DFT results

Compound; Case; Method; Remark; Result
a-Si3N4 with 4.3 NH2/nm² and 4.3 NH/nm²; etch step (*N)3Si(NH2) + HF(g) + H2O(g) → (*N)3SiF + H2O(g) + NH3(g) (HF replacing NH2, with H2O as the proton's relay), at the silicon atom originally bound to nitrogen at 1.73, 1.73, 1.79 and 1.79 Å, with the 1.73 Å bond being cleaved, 1.16 nm² slab model; HSE06-D3(BJ)//r2SCAN+rVV10; "r2SCAN+rVV10 missed its lab check on barriers; a higher saddle may lie on the way; its edge-sharing tetrahedra may be unusually reactive; one patch of a glass that a learned potential made; one site of one small amorphous model; the saddle covers only a later part of the step; the saddle covers only part of the step; the surface is metastable, as it has a lower form"; E(TS) − E(adsorbed products) 1.56 eV
organosilica glass (SiCOH) with Si:CH3 = 3:2 (model composition Si27C18O45H54); reaction Si-O + HCl → Si-Cl + H-O of one molecule with one Si-O bond, for one 1.65 Å Si–O bond selected for low transition-state energy, attacked Si coordinated by 3 O and 1 C, leaving O by 2 Si, Si–O–Si angle 127°; r2SCAN+rVV10; "the glass is a bond-switching model; rough, as the saddle's unstable mode wasn't resolved"; ZPE correction to the barrier measured from the separated reactants (free gas and empty glass) 0.11 eV